Calculated properties

Task: estimate the rev-vdW-DF2 result for (MeCp)PtMe3 on the bare (110) face of Ta (molecular adsorbate, areal density 0.81 nm⁻²) (remark: partly dissociated, with a bond stretched by over 18%; at best metastable, as a reacted form is lower in r2SCAN+rVV10).
Answer: shortest Pt-Ta bond length between adsorbate and surface 2.69 Å